Simulation summary

W₂Co [I4/mcm, No. 140] was studied in hybrid DFT (HSE06), where its density of states within about 0.2 eV of the Fermi level equals 0.569 states/eV per atom. ZrNiAl [P6̄2m, No. 189] was studied in DFT (r2SCAN), where its density of states within about 0.2 eV of the Fermi level equals 0.467 states/eV per atom. Within DFT (PBEsol), the (11-20) surface of MoNi2Si3 [R3m] (7.5 Å film) is found to have a density of states within about 0.2 eV of the Fermi level of 0.698 states/eV per atom. the Nb₄SiBi₂(101) surface [I4/mcm, No. 140] (d_slab = 11.1 Å) was studied in rev-vdW-DF2, where its density of states within about 0.2 eV of the Fermi level equals 0.771 states/eV per atom. the FePd₅Cu₆(001) surface [Immm, No. 71] (d_slab = 5.7 Å) was studied in GAM, where its density of states within about 0.2 eV of the Fermi level equals 0.635 states/eV per atom, its spin polarisation near the Fermi level equals -47.44 % and its largest spin moment on one atom equals 3.279 μB. the Ag₄Cu(100) surface [Cmcm, No. 63] (d_slab = 7.9 Å) was studied in DFT (r2SCAN) (remark: doubtful), where its density of states within about 0.2 eV of the Fermi level equals 0.241 states/eV per atom. Within HISS+SOC, a (101̄0)-cut slab of Ta₂NbP₃ (thickness ≈ 10 Å, indexed as {11-20} in the underlying hexagonal cell) is found to have a density of states within about 0.2 eV of the Fermi level of 0.239 states/eV per atom. Within DFT (r2SCAN), the (10-10) surface of Hf5In [P-62m] (4.7 Å film) is found to have a density of states within about 0.2 eV of the Fermi level of 1.811 states/eV per atom. SrCaInN [Cmcm, No. 63] was studied in BLYP, where its density of states within about 0.2 eV of the Fermi level equals 0.329 states/eV per atom. Within optB88-vdW, FeIr₂Rh [I4̄m2, No. 119] is found to have a density of states within about 0.2 eV of the Fermi level of 1.031 states/eV per atom, a mean Fermi velocity of 3.480 10⁵ m/s, a spin polarisation near the Fermi level of 6.35 % and a largest spin moment on one atom of 2.663 μB. Hf₂NbTe₂ [I4/mmm, No. 139] was studied in rev-vdW-DF2, where its density of states within about 0.2 eV of the Fermi level equals 0.478 states/eV per atom. Zr₂ZnN [R3̄m, No. 166] was studied in vdW-DF-cx, where its density of states within about 0.2 eV of the Fermi level equals 0.585 states/eV per atom and its mean Fermi velocity equals 3.396 10⁵ m/s. The (001) surface of Sc2Ni6Si [C2/m] (10.7 Å film) was studied in BEEF-vdW, where its density of states within about 0.2 eV of the Fermi level equals 0.605 states/eV per atom. Within HSEsol, the Mo₄Rh₅Zn(110) surface [P4/mmm, No. 123] (d_slab = 3.9 Å) is found to have a density of states within about 0.2 eV of the Fermi level of 0.749 states/eV per atom. Within DFT (LDA), the Sc₂PdSi₂(100) surface [P4/mbm, No. 127] (d_slab = 6.3 Å) is found to have a density of states within about 0.2 eV of the Fermi level of 0.795 states/eV per atom. A (010)-cut slab of Nb₃Pd (film thickness ~9 Å, {110}-oriented with respect to the parent cubic axes, Zr in place of the outermost Nb) was studied in DFT (PBEsol), where its density of states within about 0.2 eV of the Fermi level equals 1.267 states/eV per atom.